Calculated properties

| Crystal | Symmetry | Theory | Result |
|---|---|---|---|
| Tl2BaI4 | Cmmm | r2SCAN+rVV10 | formation energy per atom -1.25 eV per atom |
| CdZn2Se3 | Cc | GW (G0W0@r2SCAN) | calculated Eg 2.30 eV |
| Fe2PdBr8 | C2/m | r2SCAN+U+rVV10 | me* 33.00 mₑ |
| NaPO3NH3 | P63 | DFT (r2SCAN) | energy separation between the two highest valence bands 0.00 eV |